Calculated properties

compound; space group; theory; result
Al2SiSe; I-42d; r²SCAN; "elastic constant (C11) 96.3 GPa; elastic constant (C12) 51.6 GPa; elastic constant (C13) 47.8 GPa; elastic constant (C33) 103 GPa; elastic constant (C44) 45.2 GPa; elastic constant (C66) 48.5 GPa"
C5H6LiN3O3; P21/c; r2SCAN+rVV10; "elastic constant (C11) 94.1 GPa; elastic constant (C12) 9.1 GPa; elastic constant (C13) 22.5 GPa; elastic constant (C22) 31.1 GPa; elastic constant (C23) 12.5 GPa; elastic constant (C33) 36.7 GPa"
AgTaTeO6; P-31c; r²SCAN; "elastic constant (C11) 222 GPa; elastic constant (C12) 145 GPa; elastic constant (C13) 36.4 GPa; elastic constant (C33) 61.5 GPa; elastic constant (C44) 9.7 GPa; elastic constant (C15) 1.2 GPa"
CaPd7Ge2; I4/mmm; r²SCAN; "elastic constant (C11) 180 GPa; elastic constant (C12) 124 GPa; elastic constant (C13) 101 GPa; elastic constant (C33) 183 GPa; elastic constant (C44) 34.1 GPa; elastic constant (C66) 69.2 GPa"
uranium nitride (UN); R-3m; r²SCAN; "elastic constant (C11) 315 GPa; elastic constant (C12) 119 GPa; elastic constant (C13) 142 GPa; elastic constant (C33) 262 GPa; elastic constant (C44) 107 GPa; elastic constant (C14) -22.0 GPa"
ordered W0.5Mo0.5S2; P-6m2; r2SCAN+rVV10; "elastic constant (C11) 244 GPa; elastic constant (C12) 60.1 GPa; elastic constant (C13) 10.2 GPa; elastic constant (C33) 49.3 GPa; elastic constant (C44) 15.6 GPa"
Fe2O(SO4)2; C2/m; r2SCAN+U; "elastic constant (C44) 38.4 GPa; elastic constant (C55) 31.3 GPa; elastic constant (C66) 38.2 GPa; elastic constant (C15) -14.9 GPa; elastic constant (C25) -10.4 GPa; elastic constant (C35) -10.6 GPa"
CoC2O4·4H2O; P-1; r2SCAN+U+rVV10; "elastic constant (C11) 35.6 GPa; elastic constant (C12) 21.9 GPa; elastic constant (C13) 17.0 GPa; elastic constant (C22) 67.4 GPa; elastic constant (C23) 37.2 GPa; elastic constant (C33) 42.4 GPa"
C9H7ClN2S2; P21; r2SCAN+rVV10; elastic constant (C46) 0.7 GPa
PdCu5; C2/m; r²SCAN; "elastic constant (C11) 240 GPa; elastic constant (C12) 149 GPa; elastic constant (C13) 115 GPa; elastic constant (C22) 202 GPa; elastic constant (C23) 149 GPa; elastic constant (C33) 236 GPa"
Sc5P4O; I4; r²SCAN; elastic constant (C16) 1.9 GPa
Cu2Ge3O8; C2/m; r²SCAN; elastic constant (C46) 4.6 GPa
Y2PdZn3Ga4; P-4m2; r²SCAN; "elastic constant (C11) 135 GPa; elastic constant (C12) 56.0 GPa; elastic constant (C13) 79.4 GPa; elastic constant (C33) 144 GPa; elastic constant (C44) 45.1 GPa; elastic constant (C66) 42.8 GPa"
LaCrGeO5; Pbam; r2SCAN+U; "elastic constant (C44) 55.6 GPa; elastic constant (C55) 86.1 GPa; elastic constant (C66) 94.8 GPa"
Sm2Cu2In; P4/mbm; r²SCAN; "elastic constant (C11) 101 GPa; elastic constant (C12) 57.3 GPa; elastic constant (C13) 62.1 GPa; elastic constant (C33) 93.0 GPa; elastic constant (C44) 36.7 GPa; elastic constant (C66) 32.3 GPa"
BaZnSiS4; Fdd2; r2SCAN+rVV10; "elastic constant (C44) 16.4 GPa; elastic constant (C55) 30.2 GPa; elastic constant (C66) 14.3 GPa"
Fe2VSe4; C2/m; r²SCAN; elastic constant (C46) 15.3 GPa
FePdSe4; C2/m; r2SCAN+rVV10; "elastic constant (C11) 72.7 GPa; elastic constant (C12) 26.4 GPa; elastic constant (C13) 48.1 GPa; elastic constant (C22) 121 GPa; elastic constant (C23) 50.0 GPa; elastic constant (C33) 91.5 GPa"
ZrTi2H4; Fd-3m; r²SCAN; "elastic constant (C11) 231 GPa; elastic constant (C12) 92.3 GPa; elastic constant (C44) 77.0 GPa"
BaSrMgSe3; Pnma; r2SCAN+rVV10; "elastic constant (C44) 21.5 GPa; elastic constant (C55) 27.0 GPa; elastic constant (C66) 24.4 GPa"
IrGe; Pnma; r²SCAN; "elastic constant (C44) 72.0 GPa; elastic constant (C55) 77.0 GPa; elastic constant (C66) 96.9 GPa"
Ta2V3Mo3; Immm; r²SCAN; "elastic constant (C44) 89.7 GPa; elastic constant (C55) 73.0 GPa; elastic constant (C66) 15.6 GPa"
Rh5Sn; Cmmm; r²SCAN; "elastic constant (C44) 132 GPa; elastic constant (C55) 131 GPa; elastic constant (C66) 117 GPa"
HfPTe; Immm; r²SCAN; "elastic constant (C44) 40.0 GPa; elastic constant (C55) 95.4 GPa; elastic constant (C66) 43.2 GPa"